DFT results

Calculations on Fe₂Co₃Ge (iron cobalt germanide) (P-3m1) with PET-OMat-S (machine-learned potential) yield a formation enthalpy of -0.12 eV/atom.